[DFT-r2SCAN] rubidium cobalt oxide (Rb2CoO3) (Cmcm): net magnetization = 0.0 Bohr magnetons per atom
[r2SCAN+rVV10] lutetium selenide (Lu2Se3) (Pbcn): net magnetization = 0.0 Bohr magnetons per atom
[DFT-r2SCAN] cerium cobalt phosphide (CeCo3P2) (P6/mmm) (remark: the magnetic order is undecided): net magnetization = 0.1 Bohr magnetons per atom
[DFT-PBE] NaLiNb2O6 (P2/m): net magnetization = 0.0 Bohr magnetons per atom